* wurtzite GaN [P63mc], Mn on Ga's site next to interstitial H, charge +1, spin 2, about Cs symmetry, nucleus: Mn with 4 N at 1.89 to 2.43 Å, 1 H at 1.94 Å and 2 Ga at 2.72 Å, part of the defect and with the most spin: PBEsol on HSE06 geometries (remark: transition-metal guests' couplings missed their lab check; the orbital term is left out, and may be large) A_iso(⁵⁵Mn) 51.5 MHz, ⁵⁵Mn dipolar HFC constant (A∥ − A_iso)/2 21.1 MHz